DFT-PBEsol gives the (111) surface of antifluorite Li2Se (Fm-3m) (3.4 Å film) an avg. NN distance rNN of 2.538 Å, a vertical distance between the film's topmost and bottommost nuclei of 1.464 Å and a shortest interatomic contact of 2.538 Å.
DFT-PBEsol gives the (110) surface of rock-salt CdS (Fm-3m) (9.5 Å film) an avg. NN distance rNN of 2.615 Å, a vertical distance between the film's topmost and bottommost nuclei of 7.619 Å and a shortest interatomic contact of 2.576 Å.